First-principles data

formula	system	functional	remark	result
layered hexagonal (held flat) GaN with Mg on 16.7% of the cation sites and Nb on 8.33% of the cation sites	stress-free, one quasi-random Ga36Mg8Nb4N48 cell	r2SCAN+rVV10	-	ECN of N 4.0; mean bond distance of N to its bonded neighbours 1.993 Å
planar-constrained hexagonal h-Al0.67Sc0.33N with 16.7% of the cations replaced by Lu	unstressed, disorder represented by a single Al24Sc16Lu8N48 quasirandom cell	r2SCAN+rVV10	-	ECN of N 4.4; mean bond distance of N to its bonded neighbours 2.060 Å
zincblende Al0.67Sc0.33N with 2.08% Lu cation substitution	unstressed, disorder represented by a single Al31Sc16LuN48 quasirandom cell	r2SCAN+rVV10	-	ECN of N 3.8; mean bond distance of N to its bonded neighbours 1.955 Å
sphalerite-type AlN with Zn and W occupying 6.25% and 2.08% of the cation sublattice, respectively	unstressed, disorder represented by a single Al44Zn3WN48 quasirandom cell	r2SCAN+rVV10	-	ECN of N 3.9; mean bond distance of N to its bonded neighbours 1.895 Å
rock salt GaN with Ca on 25% of the cation sites and Ta on 12.5% of the cation sites	stress-free, one quasi-random Ga30Ca12Ta6N48 cell	r2SCAN+rVV10	-	ECN of N 3.9; mean bond distance of N to its bonded neighbours 2.067 Å
planar-constrained hexagonal h-Al0.67Sc0.33N with 16.7% of the cations replaced by Ga	εxx = εyy = -2% referred to the wurtzite phase's (0001) plane, one SQS realization, Al24Sc16Ga8N48	r2SCAN+rVV10	-	ECN of N 3.1; mean bond distance of N to its bonded neighbours 1.854 Å
sphalerite-type GaN with Ca and Ge occupying 8.33% and 8.33% of the cation sublattice, respectively	unstressed, disorder represented by a single Ga40Ca4Ge4N48 quasirandom cell	r2SCAN+rVV10	-	ECN of N 3.8; mean bond distance of N to its bonded neighbours 1.948 Å
wurtzite GaN with Zn on 12.5% of the cation sites and Ti on 12.5% of the cation sites	stress-free, one quasi-random Ga36Zn6Ti6N48 cell	r2SCAN+rVV10	-	ECN of N 3.9; mean bond distance of N to its bonded neighbours 1.950 Å
Gd-substituted Al0.83Sc0.17N in the rocksalt structure (Gd cation-site fraction 4.17%)	unstressed, disorder represented by a single Al38Sc8Gd2N48 quasirandom cell	r2SCAN+rVV10	-	ECN of N 5.8; mean bond distance of N to its bonded neighbours 2.077 Å
AlN, layered hexagonal, buckling suppressed by constraint, cation-site dopants Zn (6.25%) and Mo (2.08%)	unstressed, disorder represented by a single Al44Zn3MoN48 quasirandom cell	r2SCAN+rVV10	-	ECN of N 4.6; mean bond distance of N to its bonded neighbours 1.948 Å
Ga/Y co-substituted wurtzite AlN with cation-site fractions of 8.33% Ga and 8.33% Y	unstressed, disorder represented by a single Al40Ga4Y4N48 quasirandom cell	r2SCAN+rVV10	-	ECN of N 3.8; mean bond distance of N to its bonded neighbours 1.911 Å
Be/Si co-substituted wurtzite GaN with cation-site fractions of 25% Be and 25% Si	unstressed, disorder represented by a single Ga24Be12Si12N48 quasirandom cell	r2SCAN+rVV10	-	ECN of N 3.7; mean bond distance of N to its bonded neighbours 1.833 Å
Ga-doped wurtzite Al0.75Sc0.25N with Ga on 8.33% of cation sites	(0001) layer biaxially strained by +1%, one Al32Sc12Ga4N48 quasirandom cell, no configurational averaging	r2SCAN+rVV10	-	ECN of N 3.8; mean bond distance of N to its bonded neighbours 1.943 Å
AlN, layered hexagonal, buckling suppressed by constraint, cation-site dopants Mg (12.5%) and Sn (12.5%)	unstressed, disorder represented by a single Al36Mg6Sn6N48 quasirandom cell	r2SCAN+rVV10	-	ECN of N 4.4; mean bond distance of N to its bonded neighbours 1.980 Å
Zn+Ta co-substituted rocksalt AlN (cation-site fractions: 16.7% Zn, 8.33% Ta)	unstressed, disorder represented by a single Al36Zn8Ta4N48 quasirandom cell	r2SCAN+rVV10	-	ECN of N 5.7; mean bond distance of N to its bonded neighbours 2.053 Å
sphalerite-type AlN with Zn and Ti occupying 8.33% and 8.33% of the cation sublattice, respectively	unstressed, disorder represented by a single Al40Zn4Ti4N48 quasirandom cell	r2SCAN+rVV10	-	ECN of N 3.9; mean bond distance of N to its bonded neighbours 1.901 Å
Y-substituted Al0.67Sc0.33N in the rocksalt structure (Y cation-site fraction 2.08%)	unstressed, disorder represented by a single Al31Sc16YN48 quasirandom cell	r2SCAN+rVV10	-	ECN of N 5.7; mean bond distance of N to its bonded neighbours 2.103 Å
wurtzite AlN with Mg on 8.33% of the cation sites and Hf on 8.33% of the cation sites	stress-free, one quasi-random Al40Mg4Hf4N48 cell	r2SCAN+rVV10	-	ECN of N 3.9; mean bond distance of N to its bonded neighbours 1.914 Å
In-substituted Al0.75Sc0.25N in the rocksalt structure (In cation-site fraction 12.5%)	unstressed, disorder represented by a single Al30Sc12In6N48 quasirandom cell	r2SCAN+rVV10	-	ECN of N 5.7; mean bond distance of N to its bonded neighbours 2.108 Å
Zn+Si co-substituted rocksalt AlN (cation-site fractions: 25% Zn, 25% Si)	unstressed, disorder represented by a single Al24Zn12Si12N48 quasirandom cell	r2SCAN+rVV10	-	ECN of N 5.5; mean bond distance of N to its bonded neighbours 2.006 Å
Ca/Hf co-substituted wurtzite GaN with cation-site fractions of 16.7% Ca and 16.7% Hf	unstressed, disorder represented by a single Ga32Ca8Hf8N48 quasirandom cell	r2SCAN+rVV10	-	ECN of N 3.6; mean bond distance of N to its bonded neighbours 1.994 Å
Lu-doped wurtzite Al0.83Sc0.17N with Lu on 12.5% of cation sites	unstressed, disorder represented by a single Al34Sc8Lu6N48 quasirandom cell	r2SCAN+rVV10	-	ECN of N 3.7; mean bond distance of N to its bonded neighbours 1.944 Å
Mg+Hf co-substituted rocksalt AlN (cation-site fractions: 16.7% Mg, 16.7% Hf)	unstressed, disorder represented by a single Al32Mg8Hf8N48 quasirandom cell	r2SCAN+rVV10	-	ECN of N 5.8; mean bond distance of N to its bonded neighbours 2.085 Å
ZrO2 in the tetragonal P42/nmc structure with V replacing 12.5% of the cations and N replacing 6.25% of the anions	unstressed, disorder represented by a single Zr28V4O60N4 quasirandom cell	r2SCAN+rVV10	the tetragonal cell is distorted, and is tetragonal only on average	ECN of N 1.1; mean bond distance of N to its bonded neighbours 1.700 Å
Al0.67Sc0.33N:Ca,O (rock salt, Ca cation fraction 8.33%, O anion fraction 8.33%)	unstressed, disorder represented by a single Al28Sc16Ca4N44O4 quasirandom cell	r2SCAN+rVV10	-	ECN of N 5.5; mean bond distance of N to its bonded neighbours 2.106 Å; ECN of O 4.7; mean bond distance of O to its bonded neighbours 2.106 Å
planar-constrained hexagonal h-Al0.75Sc0.25N with 8.33% of the cations replaced by Ga	unstressed, disorder represented by a single Al32Sc12Ga4N48 quasirandom cell	r2SCAN+rVV10	-	ECN of N 4.5; mean bond distance of N to its bonded neighbours 1.999 Å
wurtzite AlN with Zn on 16.7% of the cation sites and Zr on 16.7% of the cation sites	(0001) film at +2% biaxial strain, one quasi-random Al32Zn8Zr8N48 cell	r2SCAN+rVV10	-	ECN of N 3.8; mean bond distance of N to its bonded neighbours 1.955 Å
wurtzite AlN with Zn on 8.33% of the cation sites and Hf on 8.33% of the cation sites	(0001) film at -3% biaxial strain, one quasi-random Al40Zn4Hf4N48 cell	r2SCAN+rVV10	-	ECN of N 3.9; mean bond distance of N to its bonded neighbours 1.884 Å
Mg/Si co-substituted wurtzite GaN with cation-site fractions of 12.5% Mg and 12.5% Si	unstressed, disorder represented by a single Ga36Mg6Si6N48 quasirandom cell	r2SCAN+rVV10	-	ECN of N 3.7; mean bond distance of N to its bonded neighbours 1.914 Å
sphalerite-type GaN with Zn and Ti occupying 16.7% and 16.7% of the cation sublattice, respectively	unstressed, disorder represented by a single Ga32Zn8Ti8N48 quasirandom cell	r2SCAN+rVV10	-	ECN of N 3.9; mean bond distance of N to its bonded neighbours 1.952 Å
In-doped wurtzite Al0.83Sc0.17N with In on 4.17% of cation sites	unstressed, disorder represented by a single Al38Sc8In2N48 quasirandom cell	r2SCAN+rVV10	-	ECN of N 3.8; mean bond distance of N to its bonded neighbours 1.923 Å
GaN, layered hexagonal, buckling suppressed by constraint, cation-site dopants Zn (4.17%) and Zr (4.17%)	unstressed, disorder represented by a single Ga44Zn2Zr2N48 quasirandom cell	r2SCAN+rVV10	-	ECN of N 3.5; mean bond distance of N to its bonded neighbours 1.948 Å